Calculated properties

- the gas-phase dissociative electron attachment e⁻ + Ga(OH2) → Ga⁻ + H2O: CCSD(T)//ωB97X-D3(BJ) (remark: not checked against measurements; an atom's spin-orbit lowering may be too small) thermochemical threshold at 0 K -0.10 eV
- electron-induced heterolytic cleavage RuH(CO)$_{3}$ → Ru(CO)$_{3}$⁺ + H⁻ in the gas phase: B2GP-PLYP-D3(BJ)//ωB97X-D3(BJ) (remark: not checked against measurements) thermochemical threshold at 0 K 9.61 eV
- gas-phase dissociative ionization e⁻ + SnHMe2 → SnMe2⁺ + H + 2 e⁻: B2GP-PLYP-D3(BJ)//ωB97X-D3(BJ) (remark: not checked against measurements) thermochemical threshold at 0 K 9.50 eV
- gas-phase electron-impact dissociative ionization e + P(NCO)$_{3}$ → P(NCO)$_{2}$⁺ + NCO + 2e: PBE0-D3(BJ)//ωB97X-D3(BJ) (remark: not checked against measurements) thermochemical threshold at 0 K 11.47 eV
- gas-phase dissociative ionization e⁻ + BH2(OiPr) → BH(OiPr) + H⁺ + 2 e⁻: ωB97M-V//ωB97X-D3(BJ) (remark: not checked against measurements) thermochemical threshold at 0 K 17.91 eV
- gas-phase dissociative electron attachment e⁻ + SnHEt3 → SnEt3⁻ + H: B2GP-PLYP-D3(BJ)//ωB97X-D3(BJ) (remark: not checked against measurements) thermochemical threshold at 0 K 1.53 eV
- dissociative ionization of gaseous MoO$_{2}$H into MoO$_{2}$ + H⁺ + 2 e⁻ by electron impact: ωB97M-V//ωB97X-D3(BJ) (remark: not checked against measurements) thermochemical threshold at 0 K 16.48 eV
- SiH$_{3}$⁺ + O + 2e⁻ channel in electron ionization of gaseous SiH$_{3}$O, parent molecule: siloxy radical: PBE0-D3(BJ)//ωB97X-D3(BJ) (remark: not checked against measurements) thermochemical threshold at 0 K 12.70 eV
- gas-phase dissociative electron attachment e⁻ + InMe(NHtBu) → In(NHtBu) + CH3⁻: B2GP-PLYP-D3(BJ)//ωB97X-D3(BJ) (remark: not checked against measurements) thermochemical threshold at 0 K 0.72 eV
- gas-phase dissociative electron attachment e⁻ + SnH3(tBu) → SnH3⁻ + tBu: r2SCAN-D4//ωB97X-D3(BJ) (remark: not checked against measurements) thermochemical threshold at 0 K 0.32 eV
- gas-phase ion-pair formation e⁻ + MoMeCl2 → MoCl2⁻ + CH3⁺ + e⁻: ωB97M-V//ωB97X-D3(BJ) (remark: not checked against measurements) thermochemical threshold at 0 K 9.84 eV
- the gas-phase ion-pair formation e⁻ + TeOCl2 → TeCl2⁺ + O⁻ + e⁻: B2GP-PLYP-D3(BJ)//ωB97X-D3(BJ) (remark: not checked against measurements) thermochemical threshold at 0 K 11.09 eV
- gas-phase dissociative electron attachment e⁻ + SnCl3(NEtMe) → SnCl3 + NEtMe⁻: B2GP-PLYP-D3(BJ)//ωB97X-D3(BJ) (remark: not checked against measurements) thermochemical threshold at 0 K 1.98 eV
- SiCl$_{2}$I⁺ + Br + 2e⁻ channel in electron ionization of gaseous SiCl$_{2}$BrI: r2SCAN-D4//ωB97X-D3(BJ) (remark: not checked against measurements) thermochemical threshold at 0 K 11.40 eV
- gas-phase dissociative electron attachment e⁻ + Bi(vinyl)3 → Bi(vinyl)2⁻ + C2H3: PBE0-D3(BJ)//ωB97X-D3(BJ) (remark: not checked against measurements) thermochemical threshold at 0 K 1.08 eV
- the gas-phase dissociative electron attachment e⁻ + InH2Et → InHEt⁻ + H: B2GP-PLYP-D3(BJ)//ωB97X-D3(BJ) (remark: not checked against measurements) thermochemical threshold at 0 K 1.65 eV